Formula  Symmetry  System  Functional  Remark  Work function [eV]
HfS2Te2Zr  -  neutral hafnium on the tellurium site (Hf_Te) (next to 1 Hf and 2 Zr) in a sheet, supercell size: 36 atoms  DFT (r2SCAN)  doubtful  4.55
InNZr2  R-3m, No. 166  (11-20) slab, film 8.1 angstroms in thickness  HSE12s  -  3.37
AuPdV  I4mm, No. 107  (110) slab, film 3.9 angstroms in thickness  DFT (PBEsol)  -  4.78
AgHfZr  I4mm, No. 107  (110) slab, film 6.8 angstroms in thickness  r²SCAN+SOC  -  3.76
CoAu3Al6  P3m1  (11-20) surface, 4.2 Å film  DFT (r2SCAN)  -  4.60
CeRuSn  C2/m, No. 12  (001) slab, film 14.4 angstroms in thickness  DFT (PBEsol)  -  4.16
Mg5Rh6Bi  -  (010) film, about 13 Å thick ({110} on the underlying cubic axes), with Cd for the outermost Mg  hybrid DFT (HSE06)  -  4.48
Au2BiSn  P-6m2, No. 187  (11-20) slab, film 6.7 angstroms in thickness  DFT (r2SCAN)  -  4.48
Cu4Ge2Ti3  P-62m, No. 189  (10-10) slab, film 10.6 angstroms in thickness  r²SCAN+rVV10  -  3.75
AlBiO4  Cmmm  (100) surface, 13.0 Å film  HISS+SOC  -  8.29
Sc4ZrRh  C2/m  (110) surface, 12.6 Å film  vdW-DF-cx  -  2.35
Cu3Nb2O8  P-1  (010) surface, 14.4 Å film  DFT (PBEsol)  not the ground state; doubtful  3.40
Au4InSc5  P4/mmm, No. 123  (101) slab, film 13.2 angstroms in thickness  HISS  -  3.67
NbRh5  -  (100) film, about 8 Å thick  DFT (r2SCAN)  -  4.74
MoSiTa  Ima2, No. 46  (010) slab, film 12.0 angstroms in thickness  DFT (r2SCAN)  -  3.86
Au3Cu  I4/mmm  (100) surface, 9.9 Å film  DFT (PBEsol)  -  5.03